Simulation summary

melt-quenched amorphous InGaZnO4 (quench rate 270 K/ps), O atom (bonded to 1 In and 3 Zn; 3.48 Å from the defect) at two interstitial H from a split H2 (charge 0; as one H on metal and a hydroxyl; the metals nearest to either H are Zn at 1.7 Å, In at 2.1 Å, Zn at 2.5 Å, Zn at 2.5 Å and In at 2.7 Å) by HSE06 on r2SCAN geometries (remark: such values missed their lab check; a learned potential made the glass) -> quadrupole coupling C_Q of ¹⁷O 1.58 MHz
bond cleavage in CH3OH* yielding CH2OH* and H* on the (211) facet of Rh after preadsorption of 1.7 C5H4Et per nm², 1.78 nm² surface supercell by optB88-vdW//rev-vdW-DF2 (remark: the same calculation in rev-vdW-DF2 missed its lab check on clean surfaces' barriers; any barrier to entering the layer is left out) -> energy of the transition state relative to the gas-phase reactant -0.16 eV